DFT results

C adsorbed on free-standing monolayer 1T-PtSe₂ | HSE06 (remark: depends on the cell's size; the same atoms are lower as another defect; a hybrid suits the metal reservoir poorly; not checked against measurements) | formation energy when neutral (from graphite): 4.48 eV
hydrolytic cleavage of the silicon–oxygen bond of the SiO₂ model compound SiF₃-OSi(OH)₂F facilitated by aqueous H₃PO₄, 3 additional explicit water molecules, 1 M etchant, associative mechanism | r2SCAN-D4/SMD//B3LYP-D4 (remark: this method missed its lab check) | Gibbs energy of the reactant complex relative to the separated reactants (25 °C): -1.9 kJ/mol | Gibbs energy of the first intermediate relative to the separated reactants (adduct, 25 °C): 8.0 kJ/mol | Gibbs energy of the second transition state relative to the separated reactants (H transfer, 25 °C): 13.1 kJ/mol | Gibbs energy of the second intermediate relative to the separated reactants (adduct, 25 °C): 2.2 kJ/mol | Gibbs energy of the third transition state relative to the separated reactants (Si-O breaks and H transfer, 25 °C): 29.4 kJ/mol | Gibbs energy of the product complex relative to the separated reactants (25 °C): 18.5 kJ/mol
Al₃Ru₂ [I4/mmm], migration of a lattice Al atom into a neighboring V_Al site, Al(4e) → equivalent Al(4e), d = 2.7 Å, jump vector (-0.5, -0.5, -0.11) in units of a, b, c | LAK + a wind-force scattering model (remark: the same calculation in r2SCAN missed its lab check; its sign is often wrong in transition metals) | electron-wind coefficient K, the wind's effective charge times the resistivity (negative if pushed along the electron flow) (current along the jump): -143 μΩ cm
gaseous OsOF4, name: tetrafluorooxoosmium | ωB97M-V//ωB97X-D3(BJ) (remark: not checked against measurements; far from the other functionals) | vertical ionization energy: 11.53 eV | adiabatic ionization energy: 11.20 eV
bare RuAl(110), reacted ClF3 (split into Cl (on Al and Ru), F (on Al and Ru) and 2 × F (on Al)), coverage 1.00 per nm² | r2SCAN on r2SCAN+rVV10 geometries (remark: other products may be lower) | work function with the adsorbate: 5.26 eV
reaction LaI₂(OH)(g) + e⁻ → LaI(OH)⁺(g) + I(g) + 2e⁻ | r2SCAN-D4//ωB97X-D3(BJ) (remark: not checked against measurements) | thermochemical threshold energy at 0 K: 9.35 eV
otherwise H-covered Si(110), band of the symmetric Si-Cl stretch of Cl bonded to Si (mixed with the Si-Si stretch of SiH bonded to two Cl and Si; one mode per cell) at the reacting site after the step SiH2Cl2(g) → SiHCl2* + H* (at two bonded surface atoms (bare Si and bare Si)), 1.3 nm² cell | PBEsol (remark: the product may have lower forms) | harmonic wavenumber: 517 cm-1
monoclinic (P21/c) Hf₀.₅Zr₀.₅O₂ with Al on 3.12% and Sc on 3.12% of cation sites and compensating vacancies on 1.56% of O sites, stress-free, Hf₁₅Zr₁₅AlScO₆₃ SQS supercell, one configuration | r2SCAN+rVV10 (remark: not checked against measurements) | Hill bulk modulus: 189 GPa | Hill shear modulus: 97 GPa
hydroxylated monoclinic ZrO2(-111), with 4.5 bridging OH per nm², reaction O-Hf(C5H5)(NMe2)2* + H2O → O-Hf(C5H5)(NMe2)(OH)* + HNMe2 (co-reactant's ligand exchange; following O-H* + HfCp(NMe2)3 → O-Hf(C5H5)(NMe2)2* + HNMe2; the grafted Hf is bonded to two O of the surface), 1.33 nm² cell | transition-state theory on RPBE//r2SCAN+rVV10 (remark: r2SCAN+rVV10 missed its lab check on barriers; a higher saddle may lie on the way; the barrier may be largely the molecule's release from another site) | log10 of the rate constant of crossing the barrier in s⁻¹ (from the adsorbed state, 400 °C): 4.9
amorphous GaZnO_x (Ga/Zn = 5/1), O atom (bonded to 3 Ga and 1 Zn; 3.06 Å from the defect) at an O vacancy holding one H (charge -1; as H on metal; the missing O was bonded to 2 Ga and 2 Zn; nearest metals Ga at 1.4 Å, Ga at 1.7 Å, Ga at 2.1 Å, Ga at 3.0 Å and Ga at 3.6 Å) | r2SCAN (remark: not checked against measurements; a learned potential made the glass; metals trap two of the electrons, and in HSE06 such forms are almost never as stable as charge +1; without the cell's charged background, about 0.2 eV higher per unit of positive charge; with the core hole its sign may differ) | initial-state O 1s binding-energy shift (relative to its element's mean in the defect-free film): 0.50 eV | initial-state O 1s binding-energy shift (relative to the same atom without the defect): -0.30 eV
HfCl₄ + SiH(CH₃)₃ → HfHCl₃ + SiCl(CH₃)₃ (gas-phase ligand exchange) | transition-state theory with Eckart tunneling on ωB97M-V//ωB97X-D3(BJ) (remark: not checked against measurements) | log10 of the reaction probability per collision (100 °C, high-pressure limit): -18.3 | log10 of the reaction probability per collision (200 °C, high-pressure limit): -15.6 | log10 of the reaction probability per collision (300 °C, high-pressure limit): -13.8 | log10 of the reaction probability per collision (400 °C, high-pressure limit): -12.5
reaction Rh(cod)Cp(g) + 1/4 CH3OH(g) → Rh(s) + cod(g) + CpH(g) + 1/4 CO(g), cod: 1,5-cyclooctadiene | ωB97M(2) with measured sublimation enthalpies (remark: the same calculation in ωB97M-V missed its lab check) | reaction enthalpy at 298 K: 0.83 eV
gas-phase reaction Mg(NEtMe)2 + NH3 → Mg(NH2)(NEtMe) + HNEtMe | CCSD(T)//PBE0-D3(BJ) (remark: not checked against measurements) | reaction enthalpy at 298 K: -1.2 kJ/mol
clean (1̄11)-oriented monoclinic HfO₂ surface, C atom (bonded to 3 H and C; one of 2 alike) of intact adsorbed ZnEt2, θ = 0.76 nm⁻² | HSE06 ΔSCF on r2SCAN+rVV10 geometries (remark: its lab check passed, but had no case like this) | core-level C 1s binding energy (from the vacuum level of the adsorbate-free surface, calibrated to one measured line): 289.81 eV
the gas-phase dissociation MoOF → MoO + F | ωB97M-V//ωB97X-D3(BJ) (remark: not checked against measurements) | bond dissociation energy at 0 K: 6.01 eV
TiO₂ in the rutile structure with F on 4 of the O sites and 1 Ti site left vacant in 8 formula units, minimum-energy configuration among those sampled, fully optimized, C2/m symmetry, axes as in undistorted rutile, ordered a ≤ b | PBEsol (remark: the same calculation in r2SCAN+rVV10 missed its lab check; undoped rutile TiO2 comes out much too soft) | soft-mode frequency along a: 63 cm-1 | soft-mode frequency along b: 63 cm-1 | soft-mode frequency along c: 63 cm-1 | soft-mode share of the ionic permittivity along a: 0.39 | soft-mode share of the ionic permittivity along b: 0.39 | soft-mode share of the ionic permittivity along c: 0.29
O vacancy with added H near the interface of SiO2 on Si(001) (model 2), Si side of interface 1, d = 0.8 Å | HSE06 (remark: one site in one model; the passivant doesn't stay bonded at the defect; this method missed its lab check) | isotropic Si-29 hyperfine coupling of the atom with the most spin (charge state 0): -283.2 MHz
PbTiO₃ (perovskite), P4mm phase, (001) film, biaxial strain of -2%, a ≤ b in pseudocubic notation | LDA (remark: not checked against measurements) | mean polar displacement of Ti along a: 0.000 Å | mean polar displacement of Ti along b: 0.000 Å | mean polar displacement of Ti along c: 0.293 Å
amorphous In-Ga-Zn-O (In:Ga:Zn = 3:1:2), In atom (neighbours O at 2.09, 2.13, 2.30 and 2.34 Å; H at 1.74 Å; nearest metal Ga at 3.07 Å; 1.74 Å from the defect) at interstitial H (charge -1; as H on metal; nearest metals In at 1.7 Å, Ga at 2.9 Å, In at 3.0 Å, In at 3.4 Å and In at 3.4 Å) | LAK ΔSCF on r2SCAN geometries (remark: not checked against measurements; a learned potential made the glass; usually not the lowest form at this charge; without the cell's charged background, about 0.2 eV higher per unit of positive charge) | core-level In 3d binding-energy shift (relative to its element's mean in the defect-free film): -0.04 eV
GaCu₂Sr [R3̄m], single-crystalline, specularity parameter p = 0, average over crystal orientations | r2SCAN with spin–orbit coupling + a Boltzmann size-effect model (remark: not checked against measurements; its bulk resistivity comes from a calculation that missed its lab check) | square-wire resistivity at 295 K (5 nm wide): 90.6 μΩ cm | square-wire resistivity at 295 K (10 nm wide): 62.1 μΩ cm | square-wire resistivity at 295 K (20 nm wide): 47.4 μΩ cm | square-wire resistivity at 295 K (50 nm wide): 38.9 μΩ cm
O vacancy next to 2 substitutional N on 2 neighboring O sites, near the interface of amorphous HfO₂ on amorphous In₂O₃, a-In₂O₃ side of interface 1, d = 0.6 Å | TASK (remark: one site in one model; shallow levels aren't counted; the defect moves or rebonds away from this site; includes a wider rearrangement of the stack) | stable charge with the Fermi level at the VBM of amorphous In2O3: 3 e | stable charge with the Fermi level at the CBM of amorphous In2O3: 1 e
amorphous TiO2 with 4.1 OH per nm², inhibitor layer of (dimethylamino)trimethylsilane (bound by SiMe3(NMe2) + H* → SiC3H9* + C2H7N), 1.46 nm² cell | rev-vdW-DF2//r2SCAN+rVV10 (remark: r2SCAN+rVV10 missed its lab check on layers' densities and losses; one patch of a glass that a learned potential made) | reaction energy per added molecule (from 0 to 0.7 per nm²): -1.14 eV | reaction energy per added molecule (from 0.7 to 1.4 per nm²): -0.87 eV | reaction energy per added molecule (from 1.4 to 2 per nm²): -1.00 eV | reaction energy per added molecule (from 2 to 2.7 per nm²): -0.81 eV | reaction energy per added molecule (from 2.7 to 3.4 per nm²): -0.92 eV
hydroxylated α-Al₂O₃(0001) termination with 15.3 μ-OH/nm², Si atom (bonded to 4 F, and to O of the surface) of intact adsorbed SiF4, θ = 0.73 nm⁻² | PBEsol ΔSCF on r2SCAN+rVV10 geometries (remark: not checked against measurements; a bond of the surface opens) | core-level Si 2p3/2 binding-energy shift (relative to Si bonded to 4 F in gaseous SiF4): -3.53 eV
antiparallel bilayer of CdI2-type CaCl2 on InSe in AbbA BaC stacking, site order bottom to top, uppercase = anion, coherently strained layers | rev-vdW-DF2 (remark: not checked against measurements) | valence band maximum relative to the vacuum above: -6.090 eV | conduction band minimum relative to the vacuum above: -4.616 eV
amorphous In-Ga-Zn oxide (In:Ga:Zn = 5:1:3), Ga atom (neighbours O at 1.82, 1.86 and 1.87 Å; nearest metal Zn at 2.63 Å; 1.84 Å from the defect) with the most spin in its sphere at an O vacancy (charge +1; the missing O was bonded to 2 In, 1 Ga and 1 Zn; nearest metals Ga at 1.8 Å, Zn at 2.0 Å, In at 2.5 Å, In at 3.0 Å and Ga at 3.5 Å) | LAK on r2SCAN geometries (remark: not checked against measurements; a learned potential made the glass; the isotropic part lacks core polarization; this form is never the stable one in HSE06) | isotropic ⁶⁹Ga hyperfine coupling: 1380 MHz | principal ⁶⁹Ga hyperfine value (smallest in size): 1302 MHz | principal ⁶⁹Ga hyperfine value (middle in size): 1303 MHz | principal ⁶⁹Ga hyperfine value (largest in size): 1534 MHz
encounter complex in the gas-phase formation of MoO(OSiH₂OSiH₂OH)(OH)Br₂ from MoO₂Br₂ and HOSiH₂OSiH₂OH, singlet; second reactant: a molecular model of a pair of neighbouring silanols; surface modeled: silica | ωB97X-D3(BJ) | H-O distance (bond that the reaction breaks): 0.97 Å | H-O Mayer bond order (bond that the reaction breaks): 0.93 | Mo-O distance (bond that the reaction forms): 4.19 Å | Mo-O Mayer bond order (bond that the reaction forms): 0.00 | H-O distance (bond that the reaction forms): 2.06 Å | H-O Mayer bond order (bond that the reaction forms): 0.03
substitutional Ge at the W site 5.1 Å below the Si-terminated (112) surface of tetragonal WSi₂ | BEEF-vdW on rescaled rev-vdW-DF2 geometries (remark: the same calculation in rev-vdW-DF2 missed its lab check on pure metals) | substitution energy (Ge taken from solid Ge, W returned to solid W): 4.11 eV
Cd₂PdLa [Cmcm], structure optimized with r2SCAN, axes chosen so that b > c > a | PBEsol | ballistic conductance per area (across the (001) plane): 0.323 ×10¹⁵ S/m² | ballistic conductance per area (across the (100) plane): 0.450 ×10¹⁵ S/m² | ballistic conductance per area (across the (010) plane): 0.232 ×10¹⁵ S/m² | ballistic conductance per area (across the (110) plane): 0.429 ×10¹⁵ S/m² | ballistic conductance per area (across the (101) plane): 0.429 ×10¹⁵ S/m² | ballistic conductance per area (across the (011) plane): 0.302 ×10¹⁵ S/m²
wet-etch step in which aqueous HF cleaves the Si-H bond of SiGe (modeled as the cluster SiH(GeH₃)₂-H), 3 additional explicit water molecules, 1 M etchant, associative mechanism | ωB97M-V/SMD//B3LYP-D4 (remark: this method missed its lab check) | Gibbs energy of the reactant complex relative to the separated reactants (25 °C): 28.5 kJ/mol | Gibbs energy of the intermediate relative to the separated reactants (adduct, 25 °C): 75.4 kJ/mol | Gibbs energy of the second transition state relative to the separated reactants (Si-H breaks and H transfer, 25 °C): 86.8 kJ/mol | Gibbs energy of the product complex relative to the separated reactants (25 °C): -36.2 kJ/mol
a-InGaZnO₄, O atom (bonded to 4 Zn; 3.64 Å from the defect) at interstitial H (charge +1; as a hydroxyl; nearest metals Zn at 2.3 Å, Zn at 2.5 Å, In at 2.5 Å, In at 2.6 Å and In at 2.8 Å) | r2SCAN (remark: such values missed their lab check; a learned potential made the glass) | quadrupole coupling C_Q of ¹⁷O: -2.67 MHz | field-gradient asymmetry η: 0.56
third intermediate in the aqueous cleavage of the Si-O bond of SiF3-OSi(OH)F2 (a cluster model of SiO2) by HF with H3O⁺, 3 further explicit waters, etchant at 1 mol/L, its parts already together, associative path; at this point: adduct | ωB97M-V/SMD//B3LYP-D4 | Si-O Wiberg bond order (bond to the leaving group): 0.30 | intrinsic atomic orbital charge on the central Si: 2.02 e | intrinsic atomic orbital charge on the leaving O: -0.85 e
porous carbon-doped oxide (SiCOH) with a methyl-to-silicon ratio of 2:3 (Si₂₇C₁₈O₄₅H₅₄ supercell), reaction Si-CH3 + HCl → Si-Cl + CH4 of one molecule with one Si-CH3 bond, one representative site, d(Si–C) = 1.84 Å, attacked Si bound to 3 O + 1 C, leaving C to 3 H + 1 Si, ∠Si–C–X = 111°, 111°, 112° | rev-vdW-DF2 on r2SCAN+rVV10 geometries (remark: not checked against measurements; the glass is a bond-switching model) | energy of the molecule beside the bond before it reacts (relative to the free gas and the empty glass): -0.31 eV